Calculated properties

With r2SCAN, we obtain for ScHf2Ga2 [P4/mbm, no. 127] a states at the Fermi level of 0.69 per eV per atom.

Calculations on CaAgAu2 [Cmcm, no. 63] with r2SCAN yield a states at the Fermi level of 0.29 per eV per atom.

With r2SCAN, we obtain for DyNiGe2 [Cmcm, no. 63] a states at the Fermi level of 0.38 per eV per atom.

Calculations on Ce2Ru3Ge5 [Ibam, no. 72] with r2SCAN yield a states at the Fermi level of 0.60 per eV per atom.

With r2SCAN, we obtain for Y5AgSi2 [I4/mcm, no. 140] a states at the Fermi level of 0.61 per eV per atom.

With r2SCAN, we obtain for Mg2Rh2Ge [Immm, no. 71] a states at the Fermi level of 0.41 per eV per atom.

Calculations on CoCrTe6 [R-3, no. 148] with r2SCAN yield a states at the Fermi level of 0.37 per eV per atom.

Calculations on CaY3Ga2 [Pmc21, no. 26] with r2SCAN yield a states at the Fermi level of 0.47 per eV per atom.

With r2SCAN, we obtain for ScAl2 [P63/mmc, no. 194] a states at the Fermi level of 0.56 per eV per atom.

With r2SCAN, we obtain for Ba6RhPtAg2 [P21/c] a states at the Fermi level of 0.70 per eV per atom.

With r2SCAN, we obtain for Ba2AuZn3Sn4 [P-4m2, no. 115] a states at the Fermi level of 0.28 per eV per atom.

With r2SCAN, we obtain for Nb12Au3Al [Pmmm, no. 47] a states at the Fermi level of 1.39 per eV per atom.

Calculations on CaCo2O2(PO4)2 [Fddd] with r2SCAN+U yield a states at the Fermi level of 0.21 per eV per atom.

With r2SCAN, we obtain for Y2Ga2Sn [Cmmm, no. 65] a states at the Fermi level of 0.47 per eV per atom.

With r2SCAN, we obtain for Zr2Pt2Au [P4/mbm, no. 127] a states at the Fermi level of 0.61 per eV per atom.

Calculations on Y3Pd2Zn [P-3m1, no. 164] with r2SCAN yield a states at the Fermi level of 0.59 per eV per atom.